[r²SCAN+rVV10] one CO2 molecule on free-standing monolayer h-BN with a four-atom hole (one N and its three neighbours) whose 6 rim atoms are replaced by O, at the transition state for passing through (remark: within the noise): harmonic wavenumber of the guest with the sheet held still (7th highest mode, negative if imaginary) = -8 cm-1, harmonic wavenumber of the guest with the sheet held still (8th highest mode, negative if imaginary) = -44 cm-1, ν_imag along the path (sheet atoms frozen) = 83 1/cm
[r²SCAN+rVV10] lone H2 molecule on a substrate-free, pristine SiO2 sheet with the hexagonal bilayer structure, permeation TS: harmonic frequency of the adsorbate's highest mode (frozen substrate) = 4482 1/cm, 2nd highest harmonic wavenumber of the guest with the sheet frozen = 518 1/cm, 3rd highest harmonic vibrational frequency of the guest (sheet fixed) = 517 1/cm, ν_imag along the path (sheet atoms frozen) = 295 1/cm